DFT results

Within r²SCAN+rVV10, a supported Co3 cluster on low-cristobalite SiO$_{2}$(101) covered with OSiMe3 at 2.4 groups/nm² and OH at 2.4 groups/nm² (lowest heaped or upright form) (remark: may include a change of the surface itself; an atom lies within the surface) is found to have a d$_{min}$(Co-Co) in the cluster of 2.19 Å, a d$_{min}$(H_surf) of 1.76 Å, a total Bader charge of the cluster of 0.32 e, a Σm_Hirshfeld over the cluster atoms (spin only) of 5.1 Bohr magnetons and an E$_{adh}$, frozen free-cluster reference (positive = bound) of 1.72 eV.